Computed values

[rev-vdW-DF2] an antiparallel bilayer of GaSe-type AlSe in AbbA CbbC stacking, sites lettered from the bottom, anions in capitals (remark: not checked against measurements; sensitive to the choice of valence shells): relative energy with respect to AbbA BaaB stacking = -0.20 meV per unit cell, vertical distance between the nearest atomic planes of adjacent layers = 3.257 Å
[r²SCAN+rVV10] AbbA CbbC-stacked GaSe-type Ga2SSe bilayer, upper layer Se-Ga-Ga-S and lower layer S-Ga-Ga-Se from the bottom, stacking listed bottom to top, anions in uppercase (remark: not checked against measurements): relative energy with respect to AbbA BaaB stacking = 5.11 meV per unit cell, vertical distance between the nearest atomic planes of adjacent layers = 3.347 Å, in-plane rigid-layer mode frequency = 12.8 1/cm, layer-breathing phonon frequency with the layers treated as rigid = 25.3 1/cm
[HSE06-D3(BJ) on r²SCAN+rVV10 geometries] antiparallel bilayer of GaSe-type AlS midway between AbbA BaaB and AbbA CbbC stacking, stacking listed bottom to top, anions in uppercase (remark: not checked against measurements; sensitive to the layer spacing, which this method didn't relax): relative energy with respect to AbbA BaaB stacking = 16.42 meV per unit cell
[HSE06-D3(BJ) on r²SCAN+rVV10 geometries] bilayer of GaSe-type Ga2SSe (Se-Ga-Ga-S from the bottom) on GaSe in AbbA AccA stacking, atomic planes listed from the bottom, A/B/C for anions, layers strained to share one in-plane unit cell (remark: not checked against measurements; sensitive to the layer spacing, which this method didn't relax): relative energy with respect to AbbA BaaB stacking = 98.52 meV per unit cell
[LDA] antiparallel bilayer of GaSe-type AlS on GaS in AbbA AccA stacking, atomic planes listed from the bottom, A/B/C for anions, layers strained to share one in-plane unit cell (remark: not checked against measurements): relative energy with respect to AbbA BaaB stacking = 48.28 meV per unit cell, vertical distance between the nearest atomic planes of adjacent layers = 3.705 Å, electrostatic potential of the top vacuum region relative to the bottom one = 8.5 mV
[r²SCAN+rVV10] bilayer of GaSe-type GaInS2 (S-Ga-In-S from the bottom) with its upper layer shifted 5/6 of the cell's long diagonal from AbbA AccA stacking, sites lettered from the bottom, anions in capitals, AbbA BaaB is at 1/3 (remark: not checked against measurements): relative energy with respect to AbbA BaaB stacking = 46.70 meV per unit cell, vertical distance between the nearest atomic planes of adjacent layers = 3.489 Å, electrostatic potential of the top vacuum region relative to the bottom one = -771.3 mV
[rev-vdW-DF2] bilayer of GaSe-type GaInSe2 (Se-Ga-In-Se from the bottom) on GaSe-type GaInSe2 (Se-In-Ga-Se from the bottom) in AbbA AccA stacking, stacking listed bottom to top, anions in uppercase (remark: not checked against measurements; sensitive to the choice of valence shells): relative energy with respect to AbbA BaaB stacking = 75.81 meV per unit cell, vertical distance between the nearest atomic planes of adjacent layers = 3.863 Å